Simulation summary

densified a-SiO2, one Kr atom, in the ring of 9 Si and 9 O forming one cell's limiting constriction, whose centre lies 1.43 Å from the nearest atom of the undistorted network, shortest contact 2.59 Å for Kr···O by rev-vdW-DF2 on r²SCAN+rVV10 geometries (remark: not checked against measurements; the glass is a bond-switching model) -> barrier to permeation (highest point of the easiest path through the glass, relative to the free gas) 3.85 eV, barrier to diffusion (highest point of the easiest path through the glass, relative to the lowest site) 3.17 eV
organosilicate glass (SiCOH) with two methyl groups to three Si (modelled as Si27C18O45H54), one NH3 molecule, at one cell's bottleneck, centred 1.82 Å from the nearest atom of the undisturbed glass, closest contact H to H 2.22 Å by rev-vdW-DF2 on r²SCAN+rVV10 geometries (remark: not checked against measurements; the glass is a bond-switching model) -> barrier to permeation (highest point of the easiest path through the glass, relative to the free gas) -0.08 eV, barrier to diffusion (highest point of the easiest path through the glass, relative to the lowest site) 0.33 eV